- K3AuI (P21/m): r2SCAN+rVV10 colour CIELAB (L*) 53, colour CIELAB (a*) -11, colour CIELAB (b*) 11, colour CIELAB (C*) 16
- Li3Co3MnO8 (C2/m): r2SCAN+U mean Bader basin volume (Li) 2.9 Å³, mean Bader basin volume (Co) 7.1 Å³, mean Bader basin volume (Mn) 6.6 Å³, mean Bader basin volume (O) 11.6 Å³